Computed values

With r2SCAN meta-GGA, we obtain for a freestanding 0.81-nm-diameter nanowire oriented along the [111] direction of OsAl (Pm-3m, #221) (Al$_{10}$Os$_{10}$ per period, 20 atoms in total) (remark: partly reconstructed from the ideal cut; magnetic here, unlike the bulk, perhaps spuriously) an average bond length change upon relaxation from the ideal cut of 0.2 % and a maximum transverse internuclear separation d$_{max}$ in the wire of 7.4 angstrom.

With r2SCAN meta-GGA, we obtain for a freestanding 0.87-nm-diameter nanowire oriented along the [111] direction of OsSi (Pm-3m, #221) (Os$_{12}$Si$_{12}$ per period, 24 atoms in total) an average bond length change upon relaxation from the ideal cut of -1.7 % and a maximum transverse internuclear separation d$_{max}$ in the wire of 7.0 angstrom.

With r2SCAN meta-GGA, we obtain for a freestanding 0.97-nm-diameter nanowire oriented along the [0001] direction of Pd$_2$Al$_3$ (P-3m1, #164) (Al$_{14}$Pd$_{10}$ per period, 24 atoms in total) an average bond length change upon relaxation from the ideal cut of -1.7 % and a maximum transverse internuclear separation d$_{max}$ in the wire of 8.5 angstrom.